When an O atom (bonded to 3 Ga; 2.59 Å from the defect) at an O vacancy holding two H (charge +2; as one H on metal and a hydroxyl; the missing O was bonded to 1 In, 1 Ga and 1 Zn; nearest metals Zn at 1.9 Å, In at 2.1 Å, Ga at 2.7 Å, Zn at 3.4 Å and Zn at 3.4 Å) in low-density amorphous structure of InGaZnO4 at 5.53 grams per cubic centimetre is calculated with LAK on r2SCAN geometries (remark: such values missed their lab check; a learned potential made the glass), the ¹⁷O quadrupolar coupling constant C_Q is -3.21 MHz.